[DFT (r2SCAN)] Au deposited on CdSe(000-1): interface energy = 0.56 J/m²
[DFT (r2SCAN)] PdIn on Ge(001): interface energy = 0.75 J/m²
[DFT (r2SCAN)] Ni2In deposited on β-Ga2O3(100): interface energy = 0.97 J/m²
[DFT (r2SCAN)] HfRh3 on GaAs(001): interface energy = 0.30 J/m²
[DFT (r2SCAN)] SrGe deposited on InP(001): interface energy = -0.37 J/m²
[DFT (r2SCAN)] BeCu on 3C-SiC(110): interface energy = 2.44 J/m²
[DFT (r2SCAN)] Lu3Si5 deposited on CdTe(001): interface energy = -0.31 J/m²
[DFT (r2SCAN)] Hf2Si on Ge(111): interface energy = 0.69 J/m²
[DFT (r2SCAN)] ZrN deposited on GaN(0001): interface energy = 0.66 J/m²
[DFT (r2SCAN)] WGe2 deposited on β-Ga2O3(001): interface energy = 1.70 J/m²
[DFT (r2SCAN)] Y2In on ZnO(000-1): interface energy = -7.07 J/m²
[DFT (r2SCAN)] Hf3Rh5 deposited on Si(111): interface energy = -0.01 J/m²
[DFT (r2SCAN)] WIr on SiGe(110): interface energy = 0.62 J/m²
[DFT (r2SCAN)] NiGe deposited on InGaP2(001): interface energy = 0.97 J/m²
[DFT (r2SCAN)] MgGa2 on 4H-SiC(000-1): interface energy = 1.32 J/m²
[DFT (r2SCAN)] ScPt3 deposited on AlN(000-1): interface energy = 1.73 J/m²
[DFT (r2SCAN)] HfW2 deposited on In2AsP(110): interface energy = 0.53 J/m²
[DFT (r2SCAN)] Co2Si on SiGe(001): interface energy = 0.99 J/m²
[DFT (r2SCAN)] ScNi2Ga deposited on CdTe(110): interface energy = 0.16 J/m²
[DFT (r2SCAN)] NbGa3 deposited on AlN(0001): interface energy = 1.87 J/m²
[DFT (r2SCAN)] Ir2Si deposited on InGaAs2(110): interface energy = 1.12 J/m²
[DFT (r2SCAN)] PdSn deposited on GaN(000-1): interface energy = 1.76 J/m²
[DFT (r2SCAN)] Ti5Si3 deposited on SiGe(001): interface energy = 1.22 J/m²
[DFT (r2SCAN)] WSi2 deposited on GaAs(110): interface energy = 1.96 J/m²